Within r2SCAN+rVV10, Cu(111) surface alloy with 25 at.% Al in the outermost layer (remark: the added element's arrangement is assumed) is found to have a d-band center position of Cu in the first atomic layer, with EF as zero of -2.85 eV.

the gas-phase silylation Ni(CH2CHCH2)Cp + SiH4 → Ni(SiH3)Cp + CH3CHCH2 was studied in transition-state theory with Eckart tunneling on ωB97M-V//ωB97X-D3(BJ) (remark: not checked against measurements; part of the path wasn't followed, so the barrier may be higher; needs a change of spin, so may be far slower), where its common logarithm of the limiting high-pressure second-order rate constant in cm³/(molecule·s) at 100 °C via the singlet pathway equals -24.4, its common logarithm of the limiting high-pressure second-order rate constant in cm³/(molecule·s) at 200 °C via the singlet pathway equals -22.0, its common logarithm of the limiting high-pressure second-order rate constant in cm³/(molecule·s) at 300 °C via the singlet pathway equals -20.3 and its common logarithm of the limiting high-pressure second-order rate constant in cm³/(molecule·s) at 400 °C via the singlet pathway equals -19.1.

Within DD-RSH-CAM, a H(O) center in HfO2 [P42/nmc] (remark: the carriers may be the host's own; this method missed its lab check) is found to have a (3+/+) charge transition level above the VBM of 3.96 eV and a (3+/+) charge transition level below the CBM of 3.35 eV.

Within optB88-vdW//rev-vdW-DF2, the reaction W(Cp)* + O* → W(cyclo[CCHCHCHCH])* + OH* on W(110) (remark: this method puts whole depositions too far uphill) is found to have an energy of reaction with all species adsorbed separately of 1.09 eV.

the gas-phase reaction CH3C(O)OH + Si(OCH3)(OSiH3)3 → Si(OH)(OSiH3)3 + CH3OC(CH3)O (second reactant: a molecular model of a methoxy group; surface modeled: silica) was studied in PBE0-D3(BJ)//ωB97X-D3(BJ) (remark: not checked against measurements), where its ΔHr(T = 298 K) equals -9.8 kJ mol⁻¹.

gaseous PH2(OEt) (name: ethoxyphosphine) was studied in binary-encounter-Bethe (BEB) theory on Hartree-Fock orbitals with an ωB97M-V threshold (remark: not checked against measurements), where its maximum total electron ionization cross section σ_max equals 10.6 Å² and its electron energy E_max at peak ionization cross section equals 76 eV.

Within PBEsol ΔSCF on r2SCAN+rVV10 geometries, a C atom (in C3H6O; bonded to 3 H and C; C-C 1.52 Å) of reacted acetone (inserted into a surface Si-O bond) on amorphous SiO2 with 4.1 F per nm² (coverage 0.69 per nm²) (remark: not checked against measurements; one small patch, and a learned potential made the glass; the surface is metastable, as it has a lower form; other products may be lower) is found to have a core-level C 1s binding-energy shift (relative to C bonded to 3 H and C in gaseous acetone) of -0.33 eV.

Within rev-vdW-DF2, one Sc atom on free-standing pristine monolayer 1H-TaS2 (at the transition state for passing through) is found to have an energy required to deform the sheet of 6.27 eV.

the dissociation of Ni(acac)2* into Ni(acac)* and acac* on the Ni(111) surface (acac: acetylacetonate) was studied in harmonic transition-state theory on RPBE//rev-vdW-DF2 (remark: close to its periodic image, so may depend on the cell's size; no saddle, and the path may rise further; the reactant is unbound in this method, so this means little), where its log10 of the forward rate coefficient in s⁻¹ at 200 °C equals 11.2, its log10 of the forward rate coefficient in s⁻¹ at 300 °C equals 11.7 and its log10 of the forward rate coefficient in s⁻¹ at 400 °C equals 12.1.

MoCp(CO)2(NO) adsorbed on Mo(110) was studied in r2SCAN+rVV10//rev-vdW-DF2 (remark: the same calculation in rev-vdW-DF2 missed its lab check; some starts fell apart, so it may be short-lived), where its binding energy to the surface (negative if bound) equals -6.77 eV and its formation energy relative to Mo(s), CH4(g), H2O(g), NH3(g) and H2(g) equals 6.67 eV.

Within LAK on r2SCAN geometries, a Ga atom (bonded to 4 O; 3.92 Å from the defect) at an O vacancy (charge 0; the missing O was bonded to 3 In; nearest metals In at 1.6 Å, In at 2.0 Å, In at 2.2 Å, Ga at 3.0 Å and Zn at 3.2 Å) in a-In–Ga–Zn–O with cation ratio In:Ga:Zn = 4:2:3 (remark: such values missed their lab check; a learned potential made the glass) is found to have a ⁷¹Ga quadrupolar coupling constant C_Q of 22.7 MHz.

the gas-phase reaction Ru(CH2CHCH2)2(cod) → Ru(CH2CHCH2)2 + cod (cod: 1,5-cyclooctadiene) was studied in a collision-limit estimate on CCSD(T)//PBE0-D3(BJ) with Lindemann falloff (remark: not checked against measurements; a ground state's spin is unsure), where its common logarithm of an upper bound to k in s⁻¹ at 300 °C, N2 bath gas at 100 Pa equals -1.8.

Slip by 1/2[1-10] on (111) in BN [F-43m] (in the shuffle set, under 3% compressive strain along the plane's normal, counting the work against that constant stress) was studied in LDA on r2SCAN geometries (remark: not checked against measurements), where its γus (normal relaxation only) equals 8090 mJ/m².

Sc(N(CH3)2)3 adsorbed on Al/Sc-terminated Al3Sc(111) was studied in r2SCAN+rVV10//rev-vdW-DF2 (remark: the same calculation in rev-vdW-DF2 missed its lab check on binding energies), where its harmonic Gibbs free energy of adsorption at 10 Pa and 200 °C equals -1.34 eV, its harmonic Gibbs free energy of adsorption at 10 Pa and 300 °C equals -1.01 eV and its harmonic Gibbs free energy of adsorption at 10 Pa and 400 °C equals -0.69 eV.

gaseous InMe(PH3)⁺ (doublet, cation of: methyl(phosphine)indium) was studied in ωB97X-D3(BJ), where its E_ZPE equals 1.675 eV.

Within ωB97M-V/SMD//B3LYP-D4 with no outer waters, aqueous [Pb(C3H4N2)(H2O)3]²⁺ (distorted seesaw, singlet, ligand bound by 1 ring N, protonated at ring N; ligand, in any protonation state: imidazole) is found to have an energy of the highest occupied molecular orbital of -9.399 eV, a LUMO eigenvalue (state may have diffuse character) of 0.409 eV, a continuum solvation energy of -876.1 kJ mol⁻¹ and a dipole moment relative to the centre of mass of 8.80 D.

the gas-phase dissociative ionization e⁻ + SnMe3(O2CH) → SnMe2(O2CH) + CH3⁺ + 2 e⁻ was studied in PBE0-D3(BJ)//ωB97X-D3(BJ) (remark: not checked against measurements), where its thermochemical threshold Eth(0 K) equals 12.88 eV.

The reaction Li(acac)* → Li vacancy + Li(acac)(g) at a top Li atom (originally bonded to 5 F) on LiF (100) (1.18 nm² cell) was studied in HSE06-D3(BJ)//r2SCAN+rVV10 (remark: not checked against measurements), where its desorption energy (E_des) of the etch product equals 2.65 eV.

Within r2SCAN on r2SCAN+rVV10 geometries, a Cl atom (bonded to 2 Zn of the surface) of reacted MoO2Cl2 (split into ClMoO2 (on Ga and O) and Cl (on Zn)) on bare amorphous InGaZnO4 (coverage 0.86 per nm²) (remark: one small patch, and a learned potential made the glass; other products may be lower) is found to have a Q_Bader of Cl (ground state) of -0.63 e, a final-state partial charge on Cl from Bader analysis, including the charge of the core hole of 0.06 e and an extra electrons in the adsorbate's Bader volumes with the core hole relative to the ground state (overestimate of charge transfer) of 0.27.

Within ωB97M-V//ωB97X-D3(BJ), the gas-phase dissociation Rh(C5Me5)(CO)2⁺ → Rh(C5Me5)(CO) + CO⁺ (remark: not checked against measurements; a ground state's spin is unsure) is found to have a reaction energy for dissociation at 0 K of 9.82 eV.

SiH4 adsorbed on fluorinated anatase TiO2(001), with 4.7 terminal F per nm² (coverage 0.78 per nm², intact) was studied in RPBE-D3//r2SCAN+rVV10 (remark: not checked against measurements; the real surface's reconstruction is left out), where its ΔE_ads (negative means binding) equals -0.30 eV.

Within HSE06 (relaxed in HSE06), substitutional N on the O site in amorphous In-Ga-O (In:Ga = 1:1) (at an O site originally bonded to Ga at 1.84 Å, Ga at 1.86 Å, In at 2.08 Å) (remark: a learned potential made the glass; not checked against measurements, and a related check on crystals missed; one site in one model) is found to have a (+/0) charge transition level below the CBM of 0.42 eV, a (0/-) charge transition level below the CBM of 0.48 eV, a (+/-) charge transition level above the VBM of 2.21 eV, a (+/0) charge transition level above the VBM of 2.24 eV and a (0/-) charge transition level above the VBM of 2.18 eV.

The (11-20) prismatic stacking fault in GaAs [P63mc] (with a shift of 1/2[1-101]) was studied in LDA on r2SCAN geometries (remark: not checked against measurements), where its fault energy per unit area equals 447 mJ/m².

a substitutional Nb atom in the top layer of Ir(111) was studied in RPBE on rescaled rev-vdW-DF2 geometries (remark: the same calculation in rev-vdW-DF2 missed its lab check on pure metals), where its Nb-for-Ir substitution energy vs. solid niobium and iridium equals -1.78 eV and its energy of segregation from the corresponding site 4.4 Å deep to this site (negative if favorable) equals 0.24 eV.